When cleavage along a (100) plane doped with Ni at Ti sites in titanium nitride TiN [No. 225] (2.79 Ni/nm² (1 per 4 in-plane primitive cells), charge-neutral cell, cleaved between planes 2.12 Å apart, Ti and N in the outermost layer of both faces) is calculated with r2SCAN (remark: not checked against measurements), the change in work of separation per Ni solute atom vs. the undoped crystal, without surface relaxation is -0.14 eV, the σ$_{max}$ of the rigid traction–separation curve is 30.4 GPa and the relative change in peak traction with respect to the pure crystal is -5.0 %.

When cleavage through a sheet of Ni on Al sites in the (111) plane of Al [Fm-3m] (3.63 Ni per nm² or 1 per 4 primitive cells of the plane, neutral cell, cut between atomic planes 2.30 Å apart) is calculated with PBEsol on rescaled r2SCAN geometries (remark: not checked against measurements), the change in work of separation per Ni solute atom vs. the undoped crystal, without surface relaxation is 0.50 eV, the ideal cleavage strength (rigid separation, estimated at the opening where the r2SCAN stress peaks) is 14.7 GPa and the relative change in maximum cleavage stress with respect to the pristine crystal, estimated at the separation where the r²SCAN traction peaks is 20.9 %.